{"compound": "ScMnZn4", "space_group": "F-43m", "method": "r²SCAN", "nearest neighbours (Zn–Zn) [Å]": 2.53, "nearest neighbours (Mn–Zn) [Å]": 2.97, "nearest neighbours (Sc–Zn) [Å]": 2.97}
{"compound": "La6Ge2VS14", "space_group": "P3", "method": "r²SCAN", "mean Bader basin volume (La) [Å³]": 20.8, "mean Bader basin volume (Ge) [Å³]": 12.1, "mean Bader basin volume (V) [Å³]": 11.4, "mean Bader basin volume (S) [Å³]": 27.4}
{"compound": "YAu4Ga2Al", "space_group": "R-3m", "method": "r²SCAN", "field gradient Vzz (Y) [×10²¹ V/m²]": 0.82, "field gradient's asymmetry (Y)": 0.00, "field gradient Vzz (Ga) [×10²¹ V/m²]": 10.5, "field gradient's asymmetry (Ga)": 0.00, "quadrupole coupling size (Ga) [MHz]": 43.6, "highest NQR line (Ga) [MHz]": 21.8}
{"compound": "Cs2KTbCl6", "space_group": "Fm-3m", "method": "r2SCAN+rVV10", "nearest neighbours (Tb–Cl) [Å]": 2.62, "nearest neighbours (K–Cl) [Å]": 2.92, "nearest neighbours (Cs–Cl) [Å]": 3.93}